Calculated properties

Formula & Space group & Case & Method & Average volume per atom [Å³/atom] \\
\hline
triclinic ScGaNb2O8 & P-1 & 2/2 superlattice & DFT (PBEsol) & 11.1 \\
trigonal TlSnBi & P3m1 & - & mBEEF & 29.5 \\
tetragonal CeSnO4 & P4/nmm & 2/2 superlattice & DFT (PBEsol) & 12.1 \\
tetragonal Gd4BiSbO4 & P4/mmm & 1/1 superlattice & DFT (PBEsol) & 19.9 \\
orthorhombic Ta3Ru & Cmcm & - & PET-OMat-S (machine-learned potential) & 17.0 \\
CaMgGeSiN4 & I-4 & 1 + 1 superlattice & optPBE-vdW & 12.1 \\
trigonal Hf2O & P-3m1 & - & BEEF-vdW & 15.6 \\
orthorhombic TiSnO4 & Pca2_1 & 2/2 superlattice & PET-OMat-S (machine-learned potential) & 11.4 \\
cubic ordered Zr0.5Ti0.5Ir3 & Fm-3m & 1/1 superlattice & r2SCAN meta-GGA & 14.9 \\
monoclinic CuAgAs2S2 & P2_1/c & 2/2 superlattice & SG4 & 20.5 \\
tetragonal BaSr3In4As4 & I4mm & - & DFT (PBEsol) & 30.4 \\
MgAlB4 & P6/mmm & 1 + 1 superlattice & CHGNet 0.3.0 (machine-learned potential) & 9.1 \\
chalcopyrite cadmium silicon phosphide & - & - & SevenNet-l3i5+D3(BJ) (machine-learned potential) & 20.9 \\
triclinic SrCaAgMg & P-1 & 2/2 superlattice & HSE06 hybrid DFT & 33.6 \\
rhombohedral BaSrFeRuO6 & R-3m & 2/2 superlattice & PET-OMat-S (machine-learned potential) & 12.8 \\
tetragonal ordered HgSe0.5S0.5 & P-4m2 & 1/1 superlattice & SG4 & 27.2 \\
Mg4Ag6InHg & P2/m & 1 + 1 superlattice & DFT (PBEsol) & 18.0 \\
Mg2YLuAu4Zn4 & P2/m & 1 + 1 superlattice & SevenNet-l3i5 (machine-learned potential) & 19.4 \\
MnCrS4 & P-3m1 & 2 + 2 superlattice & rev-vdW-DF2 & 16.1 \\
tetragonal HfZrN2O & I4mm & - & PET-OMat-S (machine-learned potential) & 17.7 \\
Ag2GeSTe2 & Cmc21 & - & r2SCAN meta-GGA & 27.9 \\
In2S & R-3m & - & DFT (PBEsol) & 24.1 \\
trigonal NbMoNi6 & P-3m1 & 2/2 superlattice & DFT (PBEsol) & 11.7 \\
rhombohedral Zr2Fe3W & R-3m & - & HSE06 hybrid DFT & 16.5 \\